DFT results

r²SCAN run on IrTe6V2 (#12) finished: net magnetization = 0.39 Bohr magnetons per atom
GGA-PBEsol run on Mn2Pd12BiSb (I4/mmm) finished: net magnetization = 0.58 Bohr magnetons per atom
GGA-PBEsol run on CoFe3Ni, (11-20)-oriented film, about 7 Å thick (remark: not the ground state) finished: net magnetization = 2.04 Bohr magnetons per atom
r²SCAN run on Ag3Ti2 (#129) finished: net magnetization = 0.14 Bohr magnetons per atom
GGA-PBEsol run on AlMn2Mo (110) surface (#123), 8.3 Å film finished: net magnetization = 0.53 Bohr magnetons per atom
optB88-vdW run on CoCuNi (110) surface (#99), 3.5 Å film finished: net magnetization = 0.80 Bohr magnetons per atom
rVV10 run on S5SeSn2V (#8), nanosheet, 2 layers (remark: doubtful: the smearing may have much effect on the result) finished: net magnetization = 0.11 Bohr magnetons per atom
r²SCAN run on Fe5TaTi4 (110) surface (#123), 4.2 Å film (remark: doubtful) finished: net magnetization = 0.32 Bohr magnetons per atom
BEEF-vdW run on CrGeO4 (#109) finished: net magnetization = 0.33 Bohr magnetons per atom
GGA-PBEsol run on Fe5Pd4Pt (110) surface (#123), 7.6 Å film finished: net magnetization = 1.70 Bohr magnetons per atom
r²SCAN+rVV10 run on TaCo2Te3 (P21/m), sheet, 2 layers finished: net magnetization = 0.41 Bohr magnetons per atom
DFT-LDA run on NiCu, (001) film, about 12 Å thick, with Ag for the outermost Cu finished: net magnetization = 0.10 Bohr magnetons per atom
GGA-PBEsol run on FeInRh2 (110) surface (#225), 4.4 Å film finished: net magnetization = 1.04 Bohr magnetons per atom
GGA-PBEsol run on FeMoNiPt, (100)-oriented film, about 7 Å thick, with Cr for the outermost Fe finished: net magnetization = 0.55 Bohr magnetons per atom
HSE run on Co3FeSc4, (100)-oriented film, about 9 Å thick ({110} on the underlying cubic axes) (remark: doubtful) finished: net magnetization = 0.32 Bohr magnetons per atom
N12 run on MnCrCo2Ge2 (C2/m) finished: net magnetization = 0.90 Bohr magnetons per atom
HSE run on Mg4VO5 (I4/m), (001) surface, 4.2 Å film (remark: not the ground state) finished: net magnetization = 0.30 Bohr magnetons per atom
HSE run on CuNi2 (001) surface (#15), 4.0 Å film (remark: doubtful: the cells may be in different spin or electronic states, so their differences needn't come from the stated change) finished: net magnetization = 0.66 Bohr magnetons per atom
r²SCAN run on Al4CoRu3, (100)-oriented film, about 8 Å thick ({110} on the underlying cubic axes), with Ni for the outermost Al finished: net magnetization = 0.73 Bohr magnetons per atom
PBEsol+SOC run on LaCmCl6 (P-6) finished: net magnetization = 0.83 Bohr magnetons per atom
DFT-LDA run on Sc3CoZn2 (P4/mmm), (110) surface, 9.0 Å film finished: net magnetization = 0.00 Bohr magnetons per atom
r²SCAN-L run on L12 Fe3Ga (Pm-3m) finished: net magnetization = 1.76 Bohr magnetons per atom
HSE run on AgAl2Co (#164) finished: net magnetization = 0.34 Bohr magnetons per atom
r²SCAN run on Ti3Au4Al (I4/mmm), (100) surface, 8.8 Å film finished: net magnetization = 0.38 Bohr magnetons per atom
HSE run on CuMn4S8 (001) surface (#216), 13.8 Å film (remark: not the ground state) finished: net magnetization = 1.00 Bohr magnetons per atom
GGA-PBEsol run on FeMnSi (#189) finished: net magnetization = 1.33 Bohr magnetons per atom
SOGGA run on Ce4Cu4O4Te3S (I4mm) finished: net magnetization = 0.25 Bohr magnetons per atom
GGA-PBEsol run on Ni3Rh, (100)-oriented film, about 8 Å thick ({0001} on the underlying hexagonal axes), with Co for the outermost Ni finished: net magnetization = 1.18 Bohr magnetons per atom
HSE12s run on Ba2CaFeO6 (#225) finished: net magnetization = 0.40 Bohr magnetons per atom
HSEsol run on FeGa4Rh5 (110) surface (#123), 8.4 Å film finished: net magnetization = 0.45 Bohr magnetons per atom
PBEsol+SOC run on Fe3Pt2Pd (P2/m) finished: net magnetization = 1.60 Bohr magnetons per atom
HSE run on CoNi2Pt3 (100) surface (#12), 19.4 Å film finished: net magnetization = 0.93 Bohr magnetons per atom